With r2SCAN+rVV10, we obtain for wurtzite AlN with Zn on 18.8% of the cation sites and compensating vacancies on 6.25% of the N sites (stress-free, one quasi-random Al39Zn9N45 cell, uniform polarization reversal through the layered hexagonal structure) (remark: this method missed its lab check; real films switch at far lower fields) an intrinsic E_c from the steepest slope of the path (forward) of 28.3 MV/cm and a backward-switching intrinsic E_c, from the steepest gradient of the energy–polarization path of 26.2 MV/cm.

With ωB97M-V//ωB97X-D3(BJ), we obtain for gaseous CF3SO3 (remark: not checked against measurements) an electron affinity (adiabatic) of 5.32 eV.

Calculations on the reaction iPrOH → OiPr* + H* (by O-H scission; iPrOH = isopropanol) on clean (110) facet of Mo (1.12 nm² supercell) with r2SCAN+rVV10 (remark: this method missed its lab check on barriers) yield an activation barrier relative to the adsorbed state of 0.30 eV and a transition-state energy relative to the separated reactants of -0.91 eV.

With r2SCAN+rVV10, we obtain for AlCl₃ adsorption on Si(100)-2×1 with a single Cl on each atom of every dimer (adsorbed without dissociation, 0.85/nm²) an adsorbate charge state from Bader charge analysis (net charge, electron gain negative) of 0.00 e and a shift in the local vacuum level above the surface upon adsorption of 0.72 eV.

Calculations on Sn_Ga + H near the interface of amorphous Al₂O₃ on amorphous InGaZnO₄ (a-InGaZnO₄ side of interface 1, d = 0.6 Å) with r2SCAN (remark: one site in one model; one charge is only metastable; includes a wider rearrangement of the stack; the same calculation in HSE06 missed its lab check) yield a (+2/+1) charge transition level above the VBM of amorphous InGaZnO₄ of 2.79 eV.

With binary-encounter-Bethe (BEB) theory on Hartree-Fock orbitals with an ωB97M-V threshold, we obtain for gaseous SbF3 (name: antimony trifluoride) (remark: not checked against measurements) a σ_ion (total, electron impact, 15 eV) of 0.198 Å², a σ_ion (total, electron impact, 20 eV) of 0.858 Å², a σ_ion (total, electron impact, 30 eV) of 2.77 Å², a σ_ion (total, electron impact, 50 eV) of 4.79 Å², a σ_ion (total, electron impact, 70 eV) of 5.62 Å² and a σ_ion (total, electron impact, 100 eV) of 5.96 Å².

Calculations on cyclo[C(CHCH₃)CCHCHCH]* -> cyclo[C(CHCH₃)CCCHCH]* + H* on Si-terminated NiSi₂(111) with rev-vdW-DF2 yield a C-H bond length in the transition state (breaking bond) of 1.81 angstrom, an absolute value of the transition-state imaginary frequency, frozen slab of 976 cm^-1, a net adsorbate charge at the transition state from Bader analysis of -2.21 e and a zero-point energy correction to the forward activation energy of -0.20 eV.

Calculations on the reaction O-H* + Ru(EtCp)2 → O-Ru(EtCp)* + EtCpH (Ru(EtCp)2 = bis(ethylcyclopentadienyl)ruthenium) at a full inhibitor layer of pyridine (bound by pyridine + H* → C5H6N*; 1.4 per nm²) on a-TiO₂ (4.1 OH/nm²) (1.46 nm² supercell) with r2SCAN+rVV10 (remark: not checked against measurements; one patch of a glass that a learned potential made; the reference layer relaxed to a lower form) yield a transition-state energy relative to the separated reactants of 1.32 eV, an activation barrier relative to the adsorbed state of 2.30 eV, a TS energy on the inhibited surface relative to that on the uninhibited surface, each at its best site of 0.92 eV, a ΔE_rxn (separated reactants → adsorbed products) of 0.58 eV and an E(separated products) − E(separated reactants) of 1.49 eV.